r2SCAN+rVV10 predicts that monoclinic (P21/c) Hf0.5Zr0.5O2 with Ca on 3.12% of the cation sites and compensating vacancies on 1.56% of the O sites (clamped to the polar phase's (111) plane at +2% biaxial strain, in its own lowest orientation, one quasi-random Zr16Hf15CaO63 cell) has a mean Born charge of calcium of 2.58 e, a mean Born charge of hafnium of 5.17 e, a mean Born charge of zirconium of 5.24 e and a mean Born charge of oxygen of -2.60 e.
r2SCAN+rVV10 predicts that calcium-doped tetragonal HfO2 (space group P42/nmc) with Ca on 6.25% of its cation sites and compensating vacancies on 3.12% of its O sites (epitaxially strained to the (001) plane of the polar phase at 0% biaxial strain, in its own lowest-energy orientation, single Hf30Ca2O62 SQS) (remark: the tetragonal cell is distorted, and is tetragonal only on average) has a mean Born charge of calcium of 2.53 e, a mean Born charge of hafnium of 5.17 e and a mean Born charge of oxygen of -2.58 e.
r2SCAN+rVV10 predicts that calcium-doped tetragonal ZrO2 (space group P42/nmc) with Ca on 3.12% of its cation sites and compensating vacancies on 1.56% of its O sites (epitaxially strained to the (001) plane of the polar phase at -3% biaxial strain, in its own lowest-energy orientation, single Zr31CaO63 SQS) has a mean Born charge of calcium of 2.55 e, a mean Born charge of zirconium of 5.43 e and a mean Born charge of oxygen of -2.71 e.
r2SCAN+rVV10 gives calcium-doped tetragonal Hf0.5Zr0.5O2 (space group P42/nmc) with Ca on 9.38% of its cation sites and compensating vacancies on 4.69% of its O sites (zero stress, one Zr15Hf14Ca3O61 special quasirandom structure (SQS)) (remark: the tetragonal cell is distorted, and is tetragonal only on average; nearer to cubic than to tetragonal) a mean Born charge of calcium of 2.53 e, a mean Born charge of hafnium of 5.22 e, a mean Born charge of zirconium of 5.29 e and a mean Born charge of oxygen of -2.62 e.
r2SCAN+rVV10 predicts that HfO2:Ca (6.25 cat%) in the monoclinic P21/c phase with compensating V_O on 3.12% of sites (zero stress, one Hf30Ca2O62 special quasirandom structure (SQS)) has a mean Born charge of calcium of 2.51 e, a mean Born charge of hafnium of 5.07 e and a mean Born charge of oxygen of -2.53 e.
r2SCAN+rVV10 predicts that polar orthorhombic (Pca21) HfO2 with Ca on 3.12% of the cation sites and compensating vacancies on 1.56% of the O sites ((001) film at 0% biaxial strain, one quasi-random Hf31CaO63 cell) has a mean Born charge of calcium of 2.55 e, a mean Born charge of hafnium of 5.17 e and a mean Born charge of oxygen of -2.58 e.